BLYP gives a thin (001)-oriented layer of Mg1 O4 Ru1 (≈10-Å-thick layer, indices in the ordered crystal's lattice basis) a vacuum work function of 5.59 eV. GGA-PBEsol predicts that the (110) surface of TiMoSn in I4/mmm (4.4 Å film) has a vacuum work function of 4.21 eV. r²SCAN predicts that the (001) surface plane of β-PtO2 (7.9 Å thick) has a vacuum work function of 5.80 eV. DFT-LDA gives the (110) surface plane of Cu1 Hf1 Sc2 in P4/mmm (8.9 Å thick) a vacuum work function of 2.91 eV. GGA-PBEsol predicts that neutral antisite Se on the Co sublattice (Se_{Co}) in a sheet of Co1 Pt1 Se4 (36 atoms/cell) has a vacuum work function of 5.32 eV. r²SCAN predicts that the (10-10) surface of Ru5Ni in R32 (5.3 Å film) has a vacuum work function of 4.57 eV. HSE predicts that the (11-20) surface plane of C1 Ta1 Ti1 Zn1 in R3m (9.2 Å thick) has a vacuum work function of 3.17 eV. r²SCAN gives the (11-20) surface plane of Ca1 Ga2 La1 Pd4 in P-6m2 (8.7 Å thick) a vacuum work function of 3.61 eV. r²SCAN predicts that the (100) surface plane of Mo4 Ta5 in I4/mmm (14.5 Å thick) has a vacuum work function of 4.02 eV. GGA-PBEsol predicts that the (101) surface plane of B1 W2 in I4/mcm (9.0 Å thick) has a vacuum work function of 4.45 eV. r²SCAN+SOC gives the (010) surface plane of Mo1 Si1 Zr1 in Pnma (7.0 Å thick) a vacuum work function of 3.86 eV. HSE12 gives a thin (111)-oriented layer of B1 Ni6 Y2 (thickness ≈ 9 Å, indices referred to the ordered cell, La substituted for the outermost Y) a vacuum work function of 2.92 eV. r²SCAN gives the (100) surface plane of Rh3 W1 in I4/mmm (7.6 Å thick) a vacuum work function of 4.92 eV. WC predicts that the (110) surface plane of Mn1 Ta2 W1 in P4/mmm (6.6 Å thick) has a vacuum work function of 4.79 eV. r²SCAN+SOC gives the (001) surface plane of Au2 Ti1 Zn2 in Cmcm (8.6 Å thick) a vacuum work function of 4.48 eV. v2-sregTM gives the (10-10) surface of D019 Ti3In in P63/mmc (5.1 Å film) a vacuum work function of 4.00 eV. GGA-PBEsol predicts that the (100) surface plane of C2 Ta1 Zr1 in P4/nmm (4.8 Å thick) has a vacuum work function of 3.70 eV. PBEsol+SOC predicts that the (110) surface plane of inverse Heusler Mn2CoSb (4.2 Å thick) has a vacuum work function of 4.35 eV. HSE predicts that the (010) surface of Rh6CuAl5 in Cmmm (18.8 Å film) has a vacuum work function of 4.78 eV. HSE gives the (110) surface plane of Cu1 Ni1 Rh1 Zn1 in F-43m (10.2 Å thick) (remark: doubtful: the cells may be in different spin or electronic states, so their differences needn't come from the stated change) a vacuum work function of 4.78 eV. r²SCAN+SOC predicts that the (11-20) surface plane of ordered InP0.8As0.2 in R-3m (5.8 Å thick) has a vacuum work function of 4.76 eV. BLYP predicts that the (100) surface plane of Al1 Ga2 Hf2 in Fdd2 (9.3 Å thick) has a vacuum work function of 3.43 eV. r²SCAN gives the (001) surface plane of Mo1 Si4 Ti1 in C2/m (21.2 Å thick) a vacuum work function of 4.37 eV. HSE gives a (110) film of Fe4CoAl (about 8 Å thick, with In for the outermost Al) a vacuum work function of 4.57 eV.